DFT results

rock-salt SnAs (space group Fm-3m), r2SCAN structure by r2SCAN with spin–orbit coupling => ballistic conductance per area (across the (001) plane) 0.689 ×10¹⁵ S/m², ballistic conductance per area (across the (110) plane) 0.791 ×10¹⁵ S/m², ballistic conductance per area (across the (111) plane) 0.838 ×10¹⁵ S/m²
m-HfO₂(1̄11) fluorinated to 18.3 F atoms/nm², one impact of a neutral 50 eV Ar atom, incident along the normal, aimed at a point 0.1 Å from the middle of the widest gap between the top atoms, on a line that passes 1.73 Å from F 1.0 Å above the top and 1.85 Å from F 0.3 Å above the top, slab at 0 K, at the moment of the greatest force on the projectile by PBEsol on r2SCAN geometries (remark: not checked against measurements; one trajectory, not a mean) => potential energy (relative to the slab at rest and the projectile far away) 35.15 eV
normal O site near the interface of an amorphous HfO₂ film on amorphous InGa₃Zn₂O₈, 1.0 Å into the amorphous HfO2 from interface 1, total charge +1, reaction: O-H → H on another O, sought towards the channel's middle by r2SCAN + harmonic transition-state theory (remark: one path at one site in one model; only H's modes are counted; no tunnelling; not checked against measurements) => kinetic isotope effect on the reverse rate, hydrogen over deuterium (at 125 °C) 3.9, kinetic isotope effect on the reverse rate, hydrogen over deuterium (at 400 °C) 2.4
reaction Ir(EtCp)(CO)2(g) → Ir(s) + 19/20 cyclo[C(CHCH3)CHCHCHCH](g) + 2 CO(g) + 7/20 CH4(g) by ωB97M-V with measured sublimation enthalpies (remark: this method missed its lab check) => reaction enthalpy at 298 K 1.52 eV
amorphous oxide with a metal composition of In:Ga:Zn = 1:3:2, O atom (bonded to 1 In, 1 Ga and 1 Zn; 3.42 Å from the defect) at an O vacancy holding one H (charge -1; as H on metal; the missing O was bonded to 3 Ga; nearest metals Ga at 1.4 Å, In at 2.1 Å, Zn at 2.4 Å, Ga at 3.3 Å and Ga at 3.4 Å) by r2SCAN meta-GGA (remark: not checked against measurements; a learned potential made the glass; metals trap two of the electrons, and in HSE06 such forms are almost never as stable as charge +1; without the cell's charged background, about 0.2 eV higher per unit of positive charge; with the core hole its sign may differ) => initial-state O 1s binding-energy shift (relative to its element's mean in the defect-free film) -0.51 eV, initial-state O 1s binding-energy shift (relative to the same atom without the defect) -0.59 eV
amorphous form of InGaZnO₄, O atom (neighbours Zn at 1.93 Å (which has 5 O), Zn at 1.96 Å (4 O), Zn at 2.13 Å (4 O), In at 2.36 Å (6 O)), pristine, quenched model 8, 1 eV broadening, energies calibrated against the measured ZnO peak by r2SCAN with half a core hole (remark: such values missed their lab check; a learned potential made the glass) => onset of the O K-edge absorption (where the cross-section reaches 0.25 Mb) 531.46 eV, centroid of the O K-edge absorption (over 528 to 548 eV) 538.63 eV, peak energy of the O K-edge absorption (1st of 3 peaks) 533.5 eV, peak energy of the O K-edge absorption (2nd of 3 peaks) 537.6 eV, peak energy of the O K-edge absorption (3rd of 3 peaks) 541.0 eV
clean AlAs(110), gain peak (mostly the antisymmetric C-H stretch of CH3 bonded to C; the 2nd highest in wavenumber of 3 such) in the infrared difference spectrum (after less before, reacting groups only, field normal to the surface, 20 cm-1 line width) of the step AsH2C(CH3)3(g) → AsHC(CH3)3* + H* (at two bonded surface atoms (bare Al and bare As)), 1.4 nm² cell by r2SCAN+rVV10 (remark: the product may have lower forms) => harmonic wavenumber 3061 cm-1
H/Ge(110), reaction Si3H8(g) + H* → SiH3* + Si2H6(g) (exchange with a surface group; the two bonds swap partners) at a surface Ge atom, in-plane supercell area 1.36 nm² by ωB97M-V//r2SCAN+rVV10 (remark: not checked against measurements; a lower path may exist) => activation barrier (from the adsorbed state) 2.51 eV, transition-state energy (relative to the separated reactants) 2.08 eV, reverse barrier (from the adsorbed products) 2.76 eV, overall barrier (largest rise from any state to a later one, desorption included) 2.51 eV
aqueous cleavage of the Si-N bond of Si(NH2)2(OH)-NHSiH3 (a cluster model of silicon nitride) by HO2⁻ (keeping its O-O bond), 3 additional explicit water molecules, 1 M etchant, associative mechanism by r2SCAN-D4/SMD//B3LYP-D4 (remark: this method missed its lab check; ωB97M-V's Si-N barriers are far below those from measured etch rates) => Gibbs energy barrier at 25 °C (largest rise from the reactants or any minimum reached first) 42.8 kJ/mol, log10 of the Eyring rate per bond in s⁻¹ (25 °C, 1 mol/L of etchant) 5.3
wurtzite Al0.75Sc0.25N with Ca on 2.08% of the cation sites and Zr on 2.08% of the cation sites, stress-free, one quasi-random Al34Sc12ZrCaN48 cell by HSE06 hybrid DFT => longitudinal sound speed along c at open circuit 9.14 km/s
non-crystalline In-Ga oxide of metal composition In:Ga = 1:1, In atom (with a share of the trapped electrons; neighbours O at 2.15, 2.19, 2.20, 2.20 and 2.50 Å; nearest metal In at 2.78 Å; 3.6 Å from the defect) at interstitial H (charge -1; as a hydroxyl; nearest metals Ga at 2.5 Å, In at 2.7 Å, Ga at 2.8 Å, In at 3.1 Å and Ga at 3.3 Å) by r2SCAN meta-GGA (remark: not checked against measurements; a learned potential made the glass; it may ionize in a larger cell; metals trap two of the electrons, and in HSE06 such forms are almost never as stable as charge +1; includes a lasting rearrangement of the glass; without the cell's charged background, about 0.2 eV higher per unit of positive charge; with the core hole its sign may differ) => initial-state In 1s binding-energy shift (relative to its element's mean in the defect-free film) 0.04 eV, initial-state In 1s binding-energy shift (relative to the same atom without the defect) 0.19 eV
dried amorphous SiO₂ substrate with exposed, strained silicon sites and 1.4 × 10¹⁴ free OH groups per cm², surface Si atom (bonded to 3 O, and to 2 O of the adsorbate; 1.4 Å below the adsorbate-free surface's top heavy atom) beside reacted acetylacetone (enol) (split into C5H7O2 (on Si) and H (on O)), θ = 0.69 nm⁻² by r2SCAN ΔSCF on r2SCAN+rVV10 geometries (remark: its lab check passed, but had no case like this; one small patch, and a learned potential made the glass; the surface is metastable, as it has a lower form; other products may be lower) => core-level Si 2p3/2 binding energy (from the vacuum level of the adsorbate-free surface, calibrated to one measured line) 109.35 eV, core-level Si 2p3/2 binding-energy shift (relative to the substrate's own line) 0.54 eV, initial-state part of the Si 2p3/2 shift (relative to the substrate's own line) 0.73 eV, final-state (screening) part of the Si 2p3/2 shift (relative to the substrate's own line) -0.19 eV